V₃MgO₄F₄ (Pm, no. 6), neutral oxygen vacancy (site 1 of 4), supercell of 24 atoms; r²SCAN; total magnetic moment per cell: 12 μ_B; largest local magnetic moment (spin contribution): 2.162 μ_B
MoTa₅N₆ (P31m, no. 157), neutral nitrogen vacancy (next to 5 Ta), supercell of 36 atoms; BEEF-vdW; N(E) within ~0.4 eV of EF: 0.285 states/eV per atom
L13 CuPt₃, neutral platinum vacancy (next to 4 Cu and 8 Pt), supercell of 32 atoms; GGA-PBEsol; N(E) within ~0.4 eV of EF: 0.990 states/eV per atom
PdRh₄Ti₅ (P4/mmm, no. 123); PET-MAD-S 1.6 (machine-learned potential) (remark: without LO-TO splitting); highest Γ-point phonon frequency: 257 1/cm
(001) AlAg₆ surface (I4/mmm, no. 139), 13.5 Å slab; HSE; N(E) within ~0.2 eV of EF: 0.167 states/eV per atom
HgCd₆Te₇ (P1, no. 1); r²SCAN; cell parameter a: 4.642 Å; lattice constant b: 8.033 Å; unit-cell parameter c: 13.91 Å
Ti₅Sb₃, (101) film, about 7 Å thick, with hafnium in place of the outermost titanium; HSE; WF: 3.8 eV
(100) SnGaAg₂Ba surface (P4/nmm, no. 129), 11.8 Å slab; CHGNet 0.3.0 (machine-learned potential); specific surface energy: 0.3 J/m2
ZnPtSc (Cmcm, no. 63), neutral boron interstitial defect, 36-atom supercell, referenced to the pure elements; GGA-PBEsol; defect formation energy: 1.5 eV
YCuTe2 (P2/m), As substituting for Te (next to 2 Cu), 1 in 16; GGA-PBEsol; calculated HOMO-LUMO energy gap ΔEHL: 0.000 eV
SnRh₅YP₂ (P4/mmm, no. 123), neutral phosphorus vacancy, 36-atom supercell, referenced to the pure elements; r²SCAN; defect formation energy: 3.7 eV
IrSr₄O₆ (R-3c, no. 167), vanadium atom occupying an iridium lattice site, sublattice concentration 1/4; r²SCAN; calculated largest gap near EF: 1.979 eV; calculated HOMO-LUMO energy gap ΔEHL: 0.000 eV